Calculated properties

A (111)-oriented surface of tantalum vanadium carbide TaVC in P2/m was studied in r²SCAN, where its electron work function equals 4.56 eV.